DFT-r2SCAN gives hexagonal Zr6PtGe2 in #189 an absorption of a small sphere in water (400 to 700 nm) of 15 μm²/μm³ and an absorption of a small sphere in water (700 to 1350 nm) of 4.7 μm²/μm³.
r2SCAN+rVV10 gives rhombohedral Ba2RhCu2 in #166 (remark: elastically unstable) an elastic constant (C11) of 78.9 GPa, an elastic constant (C12) of 51.9 GPa, an elastic constant (C13) of -0.3 GPa, an elastic constant (C33) of 33.3 GPa, an elastic constant (C44) of -2.3 GPa and an elastic constant (C14) of -1.8 GPa.
DFT-r2SCAN gives tetragonal ScRuZn2 in #139 a unscreened plasma energy of free electrons of 5.07 eV, a least unscreened plasma energy over polarisations of 4.34 eV, a lowest plasmon of 15.17 eV, a sunlight absorbed by an opaque piece of 49 %, a daylight through a 10 nm film of 19 % and a width of hyperbolic range of 0.00 eV.
DFT-r2SCAN predicts that ZrWMoO8 in R3 has a mean electron effective mass of 2.80 m_e.
DFT-r2SCAN gives tetragonal lanthanum tantalate in #88 (remark: elastically unstable) a density of 7.51 g/cm³.
DFT-r2SCAN gives tetragonal La2Pd2In in #127 (remark: metallic, and in good metals electrons carry most of the heat) an electronic thermal conductivity by Wiedemann Franz at 300 K of 13 W/(m K), a bulk over shear modulus of 2.73, a longitudinal sound speed of 3.72 km/s, a transverse sound speed of 1.85 km/s, a mean sound speed of 2.07 km/s, a Debye temperature of 211 K and a minimum lattice thermal conductivity of 0.48 W/(m K).
DFT-r2SCAN gives tetragonal InGa2Sn2 in #139 a permittivity at 633 nm (ε1) of -15 and a permittivity at 633 nm (ε2) of 46.
r2SCAN+rVV10 predicts that rhombohedral zirconium ditelluride in #166 has an interband ε2 (3 eV) of 4.9 and an interband ε2 (5 eV) of 9.3.
r2SCAN+rVV10 gives rhombohedral Cd2TeS in #160 a calculated band gap of 0.42 eV.
DFT-r2SCAN gives Mg2NiRhGe2 in Ibam an electrons per atom (filled shells, Ni 3d) of 8.9, a band centre from the Fermi level (filled shells, Ni 3d) of -2.21 eV, an electrons per atom (filled shells, Rh 4d) of 8.5, a band centre from the Fermi level (filled shells, Rh 4d) of -3.21 eV, an electrons per atom (filled shells, Ge 4s) of 1.6 and a band centre from the Fermi level (filled shells, Ge 4s) of -9.22 eV.
r2SCAN+rVV10 gives monoclinic C14H14ClN3O2 in #4 an electrons per atom (filled shells, N 2p) of 3.1, a band centre from the valence band top (filled shells, N 2p) of -4.56 eV, an electrons per atom (filled shells, Cl 3p) of 5.1 and a band centre from the valence band top (filled shells, Cl 3p) of -3.02 eV.
DFT-r2SCAN predicts that tetragonal sodium lanthanum tungstate in #82 has an electrons per atom (filled shells, O 2p) of 4.8 and a band centre from the valence band top (filled shells, O 2p) of -1.94 eV.